Si on Hf's site near the interface of monoclinic HfO2(001) on amorphous SiO2, 1.3 Å into monoclinic HfO$_{2}$ from interface 1, site bonded to 7 O; HISS (remark: one site in one model; a metastable level in HSE06; involves a charge at which the stack's own anions bond to each other; the same calculation in HSE06 missed its lab check); (+2/+1) charge transition level above the VBM of monoclinic HfO$_{2}$ 2.03 eV